Q: What does r2SCAN give for FeCoGaGe (space group F-43m)?
A: The ε″ (interband, 0.5 eV) is 26, the ε″ (interband, 0.75 eV) is 29, the ε″ (interband, 1 eV) is 30, the ε″ (interband, 1.25 eV) is 30, the ε″ (interband, 1.5 eV) is 33 and the ε″ (interband, 2 eV) is 20.

Q: What does r2SCAN give for Cu8Ni4La (space group No. 139)?
A: The ε″ (interband, 0.5 eV) is 94, the ε″ (interband, 0.75 eV) is 61, the ε″ (interband, 1 eV) is 35, the ε″ (interband, 1.25 eV) is 28, the ε″ (interband, 1.5 eV) is 24 and the ε″ (interband, 2 eV) is 18.

Task: estimate the r2SCAN result for Ti3AuN2 (space group No. 194).
Answer: ε″ (interband, 0.5 eV) 54, ε″ (interband, 0.75 eV) 56, ε″ (interband, 1 eV) 48, ε″ (interband, 1.25 eV) 38, ε″ (interband, 1.5 eV) 31 and ε″ (interband, 2 eV) 20

Q: What does r2SCAN give for GaRh3CaSi (space group No. 187)?
A: The ε″ (interband, 0.5 eV) is 20, the ε″ (interband, 0.75 eV) is 31, the ε″ (interband, 1 eV) is 36, the ε″ (interband, 1.25 eV) is 19, the ε″ (interband, 1.5 eV) is 20 and the ε″ (interband, 2 eV) is 14.

Task: estimate the r2SCAN result for Sr2MgIr2Ga (space group Ibam).
Answer: ε″ (interband, 0.5 eV) 56, ε″ (interband, 0.75 eV) 42, ε″ (interband, 1 eV) 26, ε″ (interband, 1.25 eV) 20, ε″ (interband, 1.5 eV) 21 and ε″ (interband, 2 eV) 22

Q: What does r2SCAN give for TiRhZn2 (space group F-43m)?
A: The ε″ (interband, 0.5 eV) is 16, the ε″ (interband, 0.75 eV) is 3.6, the ε″ (interband, 1 eV) is 16, the ε″ (interband, 1.25 eV) is 34, the ε″ (interband, 1.5 eV) is 28 and the ε″ (interband, 2 eV) is 25.

Task: estimate the r2SCAN+rVV10 result for Ca4Sr2Sb3F2 (space group No. 139).
Answer: ε″ (interband, 3 eV) 6.1 and ε″ (interband, 5 eV) 7.8

Task: estimate the r2SCAN+rVV10 result for La6NSe3S2 (space group No. 12).
Answer: ε″ (interband, 0.5 eV) 83, ε″ (interband, 0.75 eV) 43, ε″ (interband, 1 eV) 20, ε″ (interband, 1.25 eV) 8.3, ε″ (interband, 1.5 eV) 4.2 and ε″ (interband, 2 eV) 2.0

Task: estimate the r2SCAN result for PtCoGe4 (space group No. 166).
Answer: ε″ (interband, 3 eV) 18 and ε″ (interband, 5 eV) 11

Task: estimate the r2SCAN result for Rh3Sr2Sb2 (space group No. 12).
Answer: ε″ (interband, 3 eV) 9.3 and ε″ (interband, 5 eV) 5.2

Q: What does r2SCAN give for Zr3RuGa3Ge2 (space group P-62m)?
A: The ε″ (interband, 0.5 eV) is 46, the ε″ (interband, 0.75 eV) is 37, the ε″ (interband, 1 eV) is 24, the ε″ (interband, 1.25 eV) is 21, the ε″ (interband, 1.5 eV) is 22 and the ε″ (interband, 2 eV) is 21.

Q: What does r2SCAN give for ScZrS3 (space group P21/m)?
A: The ε″ (interband, 0.5 eV) is 9.8, the ε″ (interband, 0.75 eV) is 17, the ε″ (interband, 1 eV) is 7.8, the ε″ (interband, 1.25 eV) is 5.1, the ε″ (interband, 1.5 eV) is 2.4 and the ε″ (interband, 2 eV) is 1.3.

Q: What does r2SCAN give for ordered LaNi2Sb0.5As1.5 (space group No. 115)?
A: The ε″ (interband, 3 eV) is 10 and the ε″ (interband, 5 eV) is 7.6.

Q: What does r2SCAN give for AlCu5La6 (space group No. 65)?
A: The ε″ (interband, 0.5 eV) is 76, the ε″ (interband, 0.75 eV) is 43, the ε″ (interband, 1 eV) is 29, the ε″ (interband, 1.25 eV) is 23, the ε″ (interband, 1.5 eV) is 22 and the ε″ (interband, 2 eV) is 17.

Task: estimate the r2SCAN+rVV10 result for Y3Te4 (space group No. 139).
Answer: ε″ (interband, 3 eV) 6.3 and ε″ (interband, 5 eV) 6.9

Q: What does r2SCAN give for Au3Ag3Mg10 (space group No. 189)?
A: The ε″ (interband, 0.5 eV) is 171, the ε″ (interband, 0.75 eV) is 94, the ε″ (interband, 1 eV) is 67, the ε″ (interband, 1.25 eV) is 34, the ε″ (interband, 1.5 eV) is 21 and the ε″ (interband, 2 eV) is 12.